## ordered Mg0.25Zn0.75Se0.5Te0.5 (space group P3m1, #156)
r2SCAN+D3(BJ)+SOC results
volume: 26.2 A^3/atom

## HfSnO4 (space group Cmmm, #65), -3% biaxial strain in the (001) plane
HSE06 results
calculated lowest direct bandgap: 4.371 eV

## K3AuI2 (space group I4/mmm)
r2SCAN-L results
conduction-band effective mass: 0.67 m_e

## Zn4Sb2IBr (space group I-4)
M06-SX results
calculated bandgap: 1.93 eV

## Si7C (space group I-42m, #121)
r²SCAN results
calculated lowest direct bandgap: 0.589 eV

## VIrGe (space group F-43m, #216)
PBEsol results
remark: doubtful
low-frequency dielectric constant: 44.7

## Hg6Se5S (space group C2, #5)
MACE-MPA-0+D3(BJ) (machine-learned potential) results
isotropic aggregate VS: 1.211 km/s
Debye temperature from elastic constants: 136.2 K

## InAl2P2Sb (space group Imm2, #44), on the lattice of InAl2P2As
r²SCAN results
mean NN distance: 2.389 angstrom
mean distance d_avg of the 4 nearest atoms from the Sb site: 2.643 angstrom

## Sc4Fe3RuIn4 (space group Imm2, #44)
r²SCAN results
remark: doubtful: the cell isn't fully relaxed
calculated bandgap: 0.00 eV

## BaLaScHfO6 (space group R3)
r2SCAN+D3(BJ) results
E_f: -3.64 eV per atom

## MgPd2Ag3 (space group P6/mmm)
MGGAC results
calculated bandgap: 0.00 eV

## CaY2S3O (space group Cm, #8)
PBEsol results
isotropic aggregate VS: 3.281 km/s
Debye temperature from elastic constants: 385.9 K

## LaRu2Ga3 (space group P6/mmm)
HSE06 results
E_f: -0.52 eV per atom

## ScSbSeTe2 (space group C2/m, #12)
rVV10 results
E_f: -0.79 eV per atom

## Pt4Hg (space group R-3m, #166)
LDA results
electronic density of states near the Fermi level (within about 0.2 eV): 1.290 states/eV per atom

## Hf4PtPd (space group P4/mmm, #123)
r²SCAN results
volume: 19.3 A^3/atom

## Sr2IrPtGe6 (space group Amm2, #38)
optB86b-vdW results
E_f: -0.63 eV per atom

## ordered Ba1.5Sr0.5SnS4 (space group C2, #5)
r²SCAN results
lowest zone-center optical phonon frequency (negative if imaginary): 50.17 cm⁻¹
mean electronic dielectric constant ε∞: 4.638
zero-frequency electronic refractive index (directional average): 2.154

## ordered MgS0.25Se0.75 (space group Pm-3m, #221)
HSE06 results
calculated lowest direct bandgap: 2.801 eV

## NaRuF6 (space group R-3, #148), +0.5% biaxial strain in the (0001) plane
HSE06 results
remark: doubtful: it relaxed to a cell whose proportions differ from the given one's by over 8%
lowest zone-center optical phonon frequency (negative if imaginary): 23.29 cm⁻¹

## Sc2Al2GeO8 (space group C2/m, #12)
PBEsol results
isotropic aggregate VS: 4.100 km/s
Debye temperature from elastic constants: 623.0 K

## CuAg3Zn4 (space group P4/mmm)
PBEsol results
lowest zone-center optical phonon frequency (negative if imaginary): 65.21 cm⁻¹

## TaPdCu4 (space group F-43m, #216)
LDA results
volume: 12.3 A^3/atom

## ZrNbSn2Sb2 (space group P4mm, #99)
HSE06 results
E_f: -0.39 eV per atom

## Ti4Bi2Sb5As (space group Amm2), +2.4% biaxial strain in the (010) plane
HSE06 results
volume: 22.0 A^3/atom

## ordered InTe0.5S0.5 (space group Pmn21, #31)
PBEsol results
largest In–ligand distance in the first coordination shell: 2.871 angstrom

## B7P2Bi3Sb2 (space group R3m, #160), at 5 GPa
r²SCAN results
remark: without LO-TO splitting
highest phonon wavenumber at q = 0 (without LO–TO splitting): 784 cm⁻¹

## ordered Na0.25Li0.75Br (space group Pm-3m, #221)
r²SCAN results
Voigt–Reuss–Hill shear modulus: 17.25 GPa
polycrystalline Young's modulus (Hill): 42.50 GPa
maximum phonon frequency at Γ (simulation cell): 213.2 cm⁻¹
mixing energy relative to NaBr and LiBr in the Fm-3m structure: 21.38 meV/atom
Poisson's ratio νH in the Hill approximation: 0.232
isotropic aggregate VP: 3.830 km/s

## Pt2AlGe (space group Pmc21)
rMS-RPBEl results
E_f: -0.79 eV per atom

## Al2B2P3Sb (space group R3m)
HISS results
calculated lowest direct bandgap: 1.788 eV

## B3PAsSb (space group Cm, #8)
vdW-DF-cx results
calculated bandgap: 0.73 eV

## GeBi2SeTe3 (space group R3m, #160), +3.6% biaxial strain in the (11-20) plane, other dimensions held
r2SCAN+rVV10 results
calculated lowest direct bandgap: 0.290 eV